First-principles data

1. the reaction SiHC(CH3)(NCH3)2* → Me-amd* + SiH* on Co(0001), Me-amd: N,N'-dimethylacetamidinate: r²SCAN+rVV10//rev-vdW-DF2 (remark: the same calculation in rev-vdW-DF2 missed its lab check; its magnetic state may differ from rev-vdW-DF2's; the saddle has no imaginary mode on a rigid slab) activation energy (Ea) relative to the adsorbed reactant state 0.10 eV
2. the reaction Si3H8* → SiH3SiHSiH3* + H* on Co/Si-terminated CoSi(100) precovered with 13.7 Si per nm², 1.17 nm² cell: rev-vdW-DF2 (remark: this method missed its lab check on clean surfaces' barriers) activation energy (Ea) relative to the adsorbed reactant state 0.43 eV, reverse activation energy relative to the separately adsorbed products 1.52 eV, apparent activation barrier, referenced to the gas-phase reactant -0.15 eV
3. CH3CHCHC(CH3)O* → CH3CCHC(CH3)O* + H* step on the (001) face of Al/Cu-terminated η2-CuAl, indexed with b < c < a: r²SCAN+rVV10//rev-vdW-DF2 (remark: the same calculation in rev-vdW-DF2 missed its lab check) activation energy (Ea) relative to the adsorbed reactant state 1.59 eV, apparent activation barrier, referenced to the gas-phase reactant -1.40 eV
4. elementary step CHNH2* + * → CNH2* + H* on NiAl(100) with Al termination: r²SCAN+rVV10//rev-vdW-DF2 (remark: the same calculation in rev-vdW-DF2 missed its lab check) activation energy (Ea) relative to the adsorbed reactant state 1.49 eV
5. breakdown of COOH already adsorbed on rhodium (100) into CO* and OH*: r²SCAN+rVV10//rev-vdW-DF2 (remark: the same calculation in rev-vdW-DF2 missed its lab check; the saddle is mainly another motion than the bond's breaking) activation energy (Ea) relative to the adsorbed reactant state 0.66 eV
6. CH3CH2I* → C2H5* + I* on Mo(110) already carrying 10.7 × 10¹⁴ O adatoms/cm², surface cell area 1.12 nm²: optB88-vdW//rev-vdW-DF2 (remark: the same calculation in rev-vdW-DF2 missed its lab check on clean surfaces' barriers; the layer has a lower arrangement that the search missed; the barrier may be too high, as the path starts above the reactants' lowest state; the layer rearranges into a higher form than its reference, and a lower one may exist) activation energy (Ea) relative to the adsorbed reactant state 0.92 eV, reverse activation energy relative to the separately adsorbed products 2.17 eV, transition-state destabilization relative to the clean surface, both energies referenced to the gas (positive = less stable) 0.80 eV
7. the reaction Hf(NH2)CpCl3* → HfCpCl3* + NH2* on Hf/N-terminated HfN(100): rev-vdW-DF2 (remark: this method missed its lab check) activation energy (Ea) relative to the adsorbed reactant state 1.00 eV
8. dissociation of adsorbed N2H4 into 2 adsorbed NH2 on Ru(10-15) with 5.9 preadsorbed C2H5 per nm², surface cell area 1.35 nm²: rev-vdW-DF2 (remark: this method missed its lab check on clean surfaces' barriers; the layer has a lower arrangement that the search missed; the layer rearranges into a higher form than its reference, and a lower one may exist; the search may have missed a lower arrangement of the layer) activation energy (Ea) relative to the adsorbed reactant state 0.69 eV, reverse activation energy relative to the separately adsorbed products 2.92 eV, transition-state destabilization relative to the clean surface, both energies referenced to the gas (positive = less stable) 1.43 eV
9. surface reaction SiH2I2* → SiH2I* + I* on silicon-terminated tetragonal MoSi2(112) precovered with 2.4 (CH3)3CN/nm², surface cell area 1.65 nm²: rev-vdW-DF2 (remark: this method missed its lab check on clean surfaces' barriers) activation energy (Ea) relative to the adsorbed reactant state 0.48 eV, reverse activation energy relative to the separately adsorbed products 1.48 eV
10. dissociation of adsorbed NH3 into adsorbed NH2 and H on CH2CHCH2-precovered Ir(111) (1.9 CH2CHCH2 per nm²), surface cell area 1.03 nm²: r²SCAN+rVV10//rev-vdW-DF2 (remark: the same calculation in rev-vdW-DF2 missed its lab check on clean surfaces' barriers) activation energy (Ea) relative to the adsorbed reactant state 1.27 eV, reverse activation energy relative to the separately adsorbed products 1.09 eV, transition-state destabilization relative to the clean surface, both energies referenced to the gas (positive = less stable) 0.22 eV
11. reaction SiH3N(CH3)2* → N(CH3)2* + SiH3* on Si-terminated tetragonal WSi2(112) precovered with 4.0 N(CH3)2 per nm², surface cell area 1.24 nm²: r²SCAN+rVV10//rev-vdW-DF2 (remark: the same calculation in rev-vdW-DF2 missed its lab check on clean surfaces' barriers; only an estimate, as no saddle converged) activation energy (Ea) relative to the adsorbed reactant state 1.54 eV, apparent activation barrier, referenced to the gas-phase reactant 1.13 eV
12. CH3CH2CH3(ads) → CH3CHCH3(ads) + H(ads) on Al/Cu-terminated θ-CuAl2(101): optB88-vdW//rev-vdW-DF2 (remark: the same calculation in rev-vdW-DF2 missed its lab check) activation energy (Ea) relative to the adsorbed reactant state 1.56 eV, apparent activation barrier, referenced to the gas-phase reactant 1.21 eV
13. reaction Zr(MeCp)2(CH3)* → Zr(MeCp)(CH3)* + (MeCp)* on Si-terminated ZrSi2(021) (axes c < a < b): r²SCAN+rVV10//rev-vdW-DF2 (remark: the same calculation in rev-vdW-DF2 missed its lab check; DFT didn't follow the whole path; further bonds break past the saddle) activation energy (Ea) relative to the adsorbed reactant state 1.04 eV
14. reaction Ti(N(CH3)2)2Cl2* → Ti(N(CH3)2)Cl2* + N(CH3)2* on Si-terminated C54-TiSi2(111) precovered with 5.1 I per nm², surface cell area 1.36 nm²: rev-vdW-DF2 (remark: this method missed its lab check on clean surfaces' barriers; the surface itself rearranges; only an estimate, as no saddle converged) activation energy (Ea) relative to the adsorbed reactant state 0.86 eV
15. dissociation of adsorbed AlH(CH3)2 into adsorbed Al(CH3)2 and H on the Cl-covered, Al-terminated RuAl(100) surface (5.6 Cl nm⁻²), surface cell area 1.07 nm²: rev-vdW-DF2 (remark: this method missed its lab check on clean surfaces' barriers; the barrier may be too high, as the path starts above the reactants' lowest state; the search may have missed a lower arrangement of the layer) activation energy (Ea) relative to the adsorbed reactant state 0.91 eV, reverse activation energy relative to the separately adsorbed products 0.97 eV, apparent activation barrier, referenced to the gas-phase reactant -1.42 eV, transition-state destabilization relative to the clean surface, both energies referenced to the gas (positive = less stable) -0.51 eV
16. loss of one F atom from adsorbed SiCl3F to the Si/Ti-terminated Ti5Si3(0001) surface, leaving SiCl3* and F*: rev-vdW-DF2 (remark: this method missed its lab check; the program warned about an electronic state; the barrier may be too low, as DFT didn't follow the whole path) activation energy (Ea) relative to the adsorbed reactant state 0.37 eV, apparent activation barrier, referenced to the gas-phase reactant -2.01 eV
17. reaction HMe-amd* → Me-amd* + H* on Al-terminated Ni2Al3(10-11), HMe-amd: N,N'-dimethylacetamidine, Me-amd: N,N'-dimethylacetamidinate: RPBE//rev-vdW-DF2 activation energy (Ea) relative to the adsorbed reactant state 0.87 eV, apparent activation barrier, referenced to the gas-phase reactant -0.40 eV
18. the reaction AlI3* → AlI2* + I* on Al-terminated Al3Ti(110) precovered with 17.1 Al per nm², 1.4 nm² cell: rev-vdW-DF2 (remark: this method missed its lab check on clean surfaces' barriers; the surface itself rearranges; the top lies below the separated reactants or products) activation energy (Ea) relative to the adsorbed reactant state -0.02 eV
19. the reaction SiCl4* → SiCl3* + Cl* on Si-terminated Mo3Si(110) precovered with 8.9 C per nm², 1.35 nm² cell: RPBE//rev-vdW-DF2 (remark: the surface itself rearranges; may include a further rebuilding of the surface; a lower path may have been missed; the reactant is unbound in this method, so this means little) activation energy (Ea) relative to the adsorbed reactant state 0.85 eV
20. the reaction ScCp3* → Sc(cyclo[CCHCHCHCH])Cp2* + H* on Al/Sc-terminated Al3Sc(111) precovered with 2.5 (Cp) per nm², 2.03 nm² cell: r²SCAN+rVV10//rev-vdW-DF2 (remark: the same calculation in rev-vdW-DF2 missed its lab check on clean surfaces' barriers; the surface itself rearranges; an adsorbed state may be short-lived; only an estimate, as no saddle converged) activation energy (Ea) relative to the adsorbed reactant state 0.94 eV
21. splitting of surface-bound MoNBr3 into surface-bound MoBr3 and one nitrogen adatom on the (001) face of beta-Mo2N terminated by molybdenum and nitrogen: optB88-vdW//rev-vdW-DF2 (remark: the same calculation in rev-vdW-DF2 missed its lab check; the barrier may be far too high, as the path may not begin at the reactant's lowest pose; a reactant or product has no intact minimum; further bonds break past the saddle) activation energy (Ea) relative to the adsorbed reactant state 1.27 eV
22. elementary step SiCl3CH3* + * → SiCl2CH3* + Cl* on Mo5Si3(110) with Si termination: optB88-vdW//rev-vdW-DF2 (remark: the same calculation in rev-vdW-DF2 missed its lab check) activation energy (Ea) relative to the adsorbed reactant state 0.64 eV, apparent activation barrier, referenced to the gas-phase reactant 0.11 eV
23. Co(CO)3(NO)* → Co(CO)3* + NO* on N-precovered, Si-terminated CoSi2(111) (5.4 N/nm²), surface cell area 1.12 nm²: rev-vdW-DF2 (remark: this method missed its lab check on clean surfaces' barriers; the surface itself rearranges; the layer rearranges into a higher form than its reference, and a lower one may exist; the layer has a lower arrangement that the search missed; the barrier may be too high, as the path starts above the reactants' lowest state; the saddle has no imaginary mode on a rigid slab; may include a further rebuilding of the surface; the layer is metastable) activation energy (Ea) relative to the adsorbed reactant state 0.66 eV
24. the reaction CH3C(N)NCH2O* → CH3C(N)NCH2* + O* on Cu(111): rev-vdW-DF2 (remark: this method missed its lab check) activation energy (Ea) relative to the adsorbed reactant state 0.65 eV